Compound & Space group & Case & Theory & Remark & Result \\
\hline
Au3In4Sb2 & P3m1, no. 156 & - & DFT-HSE06 & - & density of electronic states g(E) within roughly 0.4 eV on either side of the Fermi level 0.293 states/eV per atom \\
La4SbTe2S & P2/m & - & DFT-r2SCAN & - & volume 32 Å^3/atom \\
Li2Sb & P31c & Cd substituting for Li (13-fold site), 1 in 36 & DFT-r2SCAN & - & substitution energy E_sub 0.9 eV \\
Hg3ZrSe2Cl6 & P21/c, no. 14 & Ga_Hg (site 1 of 2), with 16.7% gallium & r2SCAN+rVV10 & - & total spin moment ms of the cell 1 Bohr magnetons; maximum spin magnetic moment on a single atom 0.260 Bohr magnetons \\
TmPd2Sn & Fm-3m, no. 225 & - & vdW-DF2 & - & density of electronic states g(E) within roughly 0.4 eV on either side of the Fermi level 1.576 states/eV per atom; spin polarization near EF -70.26 %; maximum spin magnetic moment on a single atom 1.423 Bohr magnetons \\
Mg3La4Ge & P4/mmm & Pb substituting for Mg (14-fold site), 1 in 12 & DFT-r2SCAN & - & unit-cell edge length a 3.981 Å; c lattice constant 15.24 Å; ⟨dNN⟩ (dopant site, 14-fold coordination) 3.701 Å; change in average atomic volume 0.052 % \\
Ti2WRh & - & film with its surfaces parallel to the (110) planes, ca. 9 Å thick & DFT-PBEsol & - & work function Φ 4.5 eV \\
CoPtCu12 & R-3, no. 148 & - & MACE-MPA-0 (machine-learned potential) & not the ground state & Debye temperature (elastic) 329.0 K \\
4H-Ag & P63/mmc & Hf substituting for Ag (site 1 of 2), 1 in 36 & AM05 & - & density of electronic states g(E) within roughly 0.4 eV on either side of the Fermi level 0.321 states/eV per atom \\
La6CSb2 & - & film with its surfaces parallel to the (111) planes, ~12 Å thick, indexed on the ordered crystal's axes, outermost La replaced by Gd & DFT-HSE06 & - & total magnetic moment per atom 2.6 μB per atom \\
phi-AgIn2 & I4/mcm, no. 140 & As_In, substituted fraction x = 1/16 & r2SCAN+rVV10 & - & density of electronic states g(E) within roughly 0.4 eV on either side of the Fermi level 0.338 states/eV per atom \\
FeCo2Ni & R3m, no. 160 & Ga_Ni, with 25% gallium & DFT-PBEsol & - & density of electronic states g(E) within roughly 0.4 eV on either side of the Fermi level 1.098 states/eV per atom; spin polarization near EF -38.79 %; total spin moment ms of the cell 23.02 Bohr magnetons; maximum spin magnetic moment on a single atom 2.245 Bohr magnetons \\
KAlTi2O6 & C2/c, no. 15 & - & DFT-HSE06 & - & min. internuclear distance 1.748 Å \\
Ru2Co3NiAl6 & Pmmm, no. 47 & neutral Al_Co (site 1 of 2), 24 atoms/cell & DFT-r2SCAN & - & density of electronic states g(E) within roughly 0.4 eV on either side of the Fermi level 0.291 states/eV per atom; spin polarization near EF 10.69 %; total spin moment ms of the cell 2.799 Bohr magnetons; maximum spin magnetic moment on a single atom 0.950 Bohr magnetons \\
(1 0 0) La4CoBi2 surface & I4/mmm, no. 139 & d_slab = 7.4 Å & DFT-PBEsol & - & specific surface energy 0.8 J m-2 \\
NaMoTl2F6 & Fm-3m, no. 225 & Pb_Tl, substituted fraction x = 1/6 & DFT-PBEsol & doubtful: the moment doesn't fit the electron count, so bands are partly filled on this k-mesh & total spin moment ms of the cell 9.041 Bohr magnetons; maximum spin magnetic moment on a single atom 1.883 Bohr magnetons \\
Zr6NbC7 & R-3m, no. 166 & neutral V_C (site 4 of 4), vs. pure elements, 42 atoms/cell & MACE-MPA-0 (machine-learned potential) & - & ΔEf 0.8 eV \\
AlB2N3 & Pm, no. 6 & neutral V_Al (site 1 of 2), 48 atoms/cell & DFT-r2SCAN & doubtful & total spin moment ms of the cell 1 Bohr magnetons \\
Gd4Sb3 & I-43d, no. 220 & Zr_Gd, substituted fraction x = 1/16 & DFT-PBEsol & - & unit-cell edge length a 9.132 Å; ⟨dNN⟩ (dopant site, 9-fold coordination) 3.221 Å; change in average atomic volume -1.559 % \\
(0 0 1) K2IrO4 surface & C2/m, no. 12 & d_slab = 11.6 Å & SevenNet-0 (machine-learned potential) & - & specific surface energy 0.4 J m-2 \\
(1 0 0) VAu3 surface & P4/nmm, no. 129 & d_slab = 7.8 Å & DFT-PBEsol & - & work function Φ 4.8 eV \\
Ni3Au2CuSn2 & Pm, no. 6 & neutral Cu_Ni (site 3 of 3), 32 atoms/cell & DFT-PBEsol & - & density of electronic states g(E) within roughly 0.4 eV on either side of the Fermi level 0.547 states/eV per atom \\
Sr2AgSn5 & I4mm, no. 107 & neutral V_Sn (8-fold site), vs. pure elements, 32 atoms/cell & DFT-r2SCAN & doubtful & ΔEf 0.6 eV \\
(11-20) Co3Ni surface & R-3m, no. 166 & d_slab = 3.7 Å & DFT-HSE06 & - & density of electronic states g(E) within roughly 0.2 eV on either side of the Fermi level 0.118 states/eV per atom; spin polarization near EF 70.11 %; maximum spin magnetic moment on a single atom 2.247 Bohr magnetons \\
(10-10) Ca2PbBr6 surface & P-31m, no. 162 & d_slab = 18.9 Å & DFT (LDA) & - & IP 6.6 eV \\
InAl2As3 & Cmc21, no. 36 & - & sX-LDA & - & calculated largest spacing between adjacent energy levels near the Fermi level 1.645 eV; calculated energy separation between the highest filled and lowest empty states 1.645 eV \\
Zr3O & P-31c, no. 163 & - & DFT-r2SCAN & - & density of electronic states g(E) within roughly 0.4 eV on either side of the Fermi level 0.496 states/eV per atom \\
Ti3W4 & R-3m & (0001) surface, 6.3 Å film & r2SCAN+SOC & - & density of electronic states g(E) within roughly 0.2 eV on either side of the Fermi level 1.306 states/eV per atom \\
L21 HfCo2Sn & - & Fe_Co, substituted fraction x = 1/16 & DFT-PBEsol & - & substitution energy E_sub 0.2 eV \\
Be2CuGaS4 & I-42m & - & DFT-HSE06 & - & calculated electronic band gap 3.4 eV \\
(1 0 0) RuIn3 surface & Pnma, no. 62 & d_slab = 7.3 Å & DFT-HSE06 & - & calculated electronic band gap 0.0 eV \\
Ti2CO & - & film with its surfaces parallel to the (110) planes, ca. 8 Å thick, outermost titanium exchanged for manganese & DFT-HSE06 & doubtful: the result may owe much to the strain of another method's geometry & work function Φ 4.4 eV \\